| formula | symmetry | system | method | transition level ε(−1/+1) measured from the VBM [eV] | transition level ε(−1/+1) measured down from the CBM [eV] |
|---|---|---|---|---|---|
| ordered BeTe₀.₆Se₀.₄ | I4̄m2, tetragonal | Te-site I, site 4f at 0 0.5 0.64 | r2SCAN with HSE06 band edges | 2.27 | 0.38 |